Calculated properties

When ordered GaP$_{0.125}$As$_{0.75}$Sb$_{0.125}$ [Pmm2] is calculated with PBEsol, the m$_h$* (harmonic average over directions) is 0.062 mₑ.

When ordered Cd$_{0.5}$Zn$_{0.5}$Te [R3m] (biaxially strained by -2.4% in the (0001) plane) is calculated with revTPSS, the m$_h$* (harmonic average over directions) is 0.196 mₑ.

We ran PBE on Ga5P3As2 [R3m] (-1.5% uniaxial strain along [1-100]) and found that its m$_h$* (harmonic average over directions) is 0.148 mₑ, its E(ε) − E(0) is 1.945 meV atom⁻¹ and its σ$_{uniaxial}$ (tensile > 0) is -1.819 GPa.

We ran rSCAN on Ag$_3$ScF$_2$Cl$_4$ [I4/mmm] and found that its m$_h$* (harmonic average over directions) is 2.117 mₑ.

We ran PBE+D3(BJ) on ordered Mg$_{0.25}$Zn$_{0.75}$O [Amm2] and found that its m$_h$* (harmonic average over directions) is 0.786 mₑ.

We ran rSCAN on GaBP$_2$ [P3m1] and found that its m$_h$* (harmonic average over directions) is 0.325 mₑ.

When ordered Zr$_{0.5}$Hf$_{0.5}$O$_2$ [I-4m2] (cell parameters taken from ZrTiO$_4$) is calculated with PBEsol (remark: doubtful), the m$_h$* (harmonic average over directions) is 1.011 mₑ.

We ran LDA on ordered ZnGe$_{1.5}$Sn$_{1.5}$O$_4$ [P4mm] and found that its m$_h$* (harmonic average over directions) is 1.528 mₑ.

We ran PBE on ZnMgFeH$_6$ [F-43m] (remark: doubtful) and found that its m$_h$* (harmonic average over directions) is 7.430 mₑ.

When Hf3N4 [Fd-3m] is calculated with PBE, the m$_h$* (harmonic average over directions) is 0.630 mₑ.

We ran PBE on KMgAs [P4/nmm] (remark: doubtful) and found that its m$_h$* (harmonic average over directions) is 0.655 mₑ.

We ran PBEsol on TiSiC$_2$ [P3m1] (remark: doubtful) and found that its m$_h$* (harmonic average over directions) is 2.953 mₑ.